Calculated properties

- 4H-silicon carbide, (P_C + Mg_Si) complex: DFT (r2SCAN) lowest energy found relative to the nearest pair (charge -1, 3.15 Å apart) -0.11 eV, lowest energy found relative to the nearest pair (charge -1, 3.61 Å apart) 0.22 eV, lowest energy found relative to the nearest pair (charge -1, 4.4 Å apart) 0.37 eV